Simulation summary

Calculations on Pt$_{2}$NbZn (No. 123) with DFT (LDA) (remark: without LO-TO splitting) yield an ω$_{max}$(Γ) of 238 cm⁻¹. With PET-OMat-S (machine-learned potential), we obtain for AlCuMo$_{2}$ (No. 123) (same cell size and shape as Ti$_{2}$CuAl) (remark: without LO-TO splitting) an ω$_{max}$(Γ) of 340 cm⁻¹.